Calculated properties

| crystal | space group | theory | result |
|---|---|---|---|
| LaBiScO2 | Cmcm | r2SCAN meta-GGA | unscreened free-electron (Drude) plasma energy 4.49 eV; unscreened plasma energy (minimum over polarisation directions) 0.27 eV; lowest plasmon energy 1.95 eV; energy width of the transparent range above the plasmon 0.00 eV; solar absorptivity of the opaque material 53 %; visible transmittance T$_{vis}$ at a film thickness of 10 nm 75 % |
| Pd6AuIn | C2/m | r2SCAN meta-GGA | unscreened free-electron (Drude) plasma energy 5.03 eV; unscreened plasma energy (minimum over polarisation directions) 4.59 eV; LSPR quality factor −ε′/ε″ (λ = 633 nm) 0.53; solar absorptivity of the opaque material 34 %; visible transmittance T$_{vis}$ at a film thickness of 10 nm 27 %; width of the photon-energy range with hyperbolic dispersion 0.00 eV |
| CrPd2Pt | P4/mmm | r2SCAN meta-GGA | unscreened free-electron (Drude) plasma energy 5.23 eV; unscreened plasma energy (minimum over polarisation directions) 5.11 eV; lowest plasmon energy 8.31 eV; LSPR quality factor −ε′/ε″ (λ = 633 nm) 0.79; solar absorptivity of the opaque material 28 %; visible transmittance T$_{vis}$ at a film thickness of 10 nm 27 % |
| tetragonal Cu$_{2}$PdSi | I-4m2 | r2SCAN meta-GGA | unscreened free-electron (Drude) plasma energy 7.35 eV; unscreened plasma energy (minimum over polarisation directions) 7.16 eV; lowest plasmon energy 17.57 eV; LSPR quality factor −ε′/ε″ (λ = 633 nm) 0.49; solar absorptivity of the opaque material 31 %; visible transmittance T$_{vis}$ at a film thickness of 10 nm 37 % |